| crystal | space group | case | method | remark | result |
|---|---|---|---|---|---|
| FeSi-type PdAl | - | shear strain of +0.75% between the [110] and [001] directions | MACE-MPA-0 (machine-learned potential) | - | lowest zone-center optical phonon frequency (negative if imaginary) 103.9 cm⁻¹ |
| SnCdZnO3 | P-3m1 | - | vdW-DF2 | - | density of electronic states g(E) within roughly 0.4 eV on either side of the Fermi level 0.178 states/eV per atom |
| Mo2RhS2Se4 | P3m1 | - | HSE06 | - | theoretical band gap 0.00 eV |
| Y4Ga2Al | R-3m, #166 | - | PBEsol | without LO-TO splitting | highest-frequency Γ mode without LO–TO splitting 239 cm⁻¹ |
| Mg4S2SeTe | I-42m, #121 | - | MACE-MPA-0 (machine-learned potential) | - | lowest zone-center optical phonon frequency (negative if imaginary) 85.01 cm⁻¹ |
| Ga2At3 | I41/amd, #141 | (110) biaxial strain, ε = +1.5% | LDA | - | lowest zone-center optical phonon frequency (negative if imaginary) -40.39 cm⁻¹ |
| V2MoAu | P4/nmm, #129 | - | PBEsol | without LO-TO splitting | highest-frequency Γ mode without LO–TO splitting 298 cm⁻¹ |
| Ti2Sn2O7 | C2/m, #12 | - | r²SCAN | - | formation energy from the elements -2.37 eV atom⁻¹ |
| Cu2GaSbSe4 | I-42m, #121 | - | PBEsol | doubtful: the cell is unstable against strain in DFT | elastic constant C11 79.86 GPa; elastic constant C12 62.14 GPa; elastic constant C13 54.52 GPa; elastic constant C33 69.30 GPa; elastic constant C44 -27.51 GPa |
| CrCl3 | R-3c, #167 | in the unit cell of MoCl3 | r²SCAN | without LO-TO splitting | highest-frequency Γ mode without LO–TO splitting 310 cm⁻¹ |
| Sr2CuZnO4 | P4/mmm, #123 | - | SevenNet-l3i5 (machine-learned potential) | - | V/N 16.4 Å3/atom |
| cubic Laves phase NbCr2 | - | - | MS2 | - | density of electronic states g(E) within roughly 0.2 eV on either side of the Fermi level 1.021 states/eV per atom |
| Pb3HgSeTe3 | Amm2, #38 | - | PET-MAD-S 1.6 (machine-learned potential) | - | arithmetic mean of the Voigt and Reuss shear moduli 11.85 GPa; VRH-averaged elastic modulus E 30.49 GPa; Poisson's ratio (Voigt–Reuss–Hill average) 0.286; longitudinal wave velocity of the polycrystalline aggregate 2.260 km s⁻¹; transverse acoustic velocity v_T in polycrystalline form 1.237 km s⁻¹; Θ_D (elastic) 126.3 K |
| TaTi3C2N2 | P-6m2, #187 | - | r²SCAN | - | crystal density 7.727 g cm⁻³; avg. NN distance r_NN 2.144 Å; cell length a 3.003 Å; lattice parameter c 10.36 Å; mean Ti-site bond distance (CN = 6) 2.152 Å |
| Cd4S2SeTe | Cm, #8 | - | r²SCAN | doubtful | average high-frequency dielectric constant 6.267; static refractive index n(0) averaged over directions 2.503 |
| Ti2GeC | R-3m, #166 | - | PBEsol | - | resistivity–mean free path product in the basal plane 11.21 10⁻¹⁶ Ω m²; (ρλ)_c 14.94 10⁻¹⁶ Ω m² |
| Ta2PdRu5Si4 | I4/mmm | - | PBEsol | - | K_0 257 GPa |
| ScBiO3 | Cc, #9 | - | r²SCAN | - | theoretical band gap 3.23 eV |
| CaNi2AgZn2 | P-3m1, #164 | - | LDA | doubtful: it includes the strain energy of another functional's geometry | formation energy from the elements -0.12 eV atom⁻¹ |
| Cd6S3Se2Te | C2/m, #12 | - | HSE06 | - | density of electronic states g(E) within roughly 0.4 eV on either side of the Fermi level 0.069 states/eV per atom |
| Al2GeO5 | Cmcm | - | HSE06 | - | theoretical E_g (direct) 6.037 eV |
| Zr3HfN2 | Amm2, #38 | in the unit cell of Zr3TiN2 | HSE06 | - | density of electronic states g(E) within roughly 0.2 eV on either side of the Fermi level 0.350 states/eV per atom |
| Ti2CSb | R-3m, #166 | - | WC | - | theoretical band gap 0.00 eV |
| TaCo5 | Cmmm, #65 | - | r2SCAN+rVV10 | - | magnetic moment per atom 1.07 Bohr magnetons per atom |